Calculated properties

With r2SCAN on HSE06 geometries, we obtain for a pair made of a manganese dopant on a gallium site and a lithium dopant on a gallium site in hexagonal GaN (charge 0, spin 1, about Cs symmetry, nucleus: Ga with 4 N at 1.93 to 2.02 Å, 3.19 Å from the atom with the most spin) a C_Q(⁶⁹Ga) of 20.1 MHz and a N↑ − N↓ in the atom's Voronoi cell of 0.007 electrons.